Simulation summary

TiTaC2 [R3m], +2% biaxial strain in the (0001) plane, other dimensions held | PBE | density of states within about 0.2 eV of the Fermi level 0.370 states/eV per atom | mean Fermi velocity 4.669 10⁵ m/s | energy relative to the unstrained cell 13.98 meV/atom | mean in-plane stress, positive in tension 7.977 GPa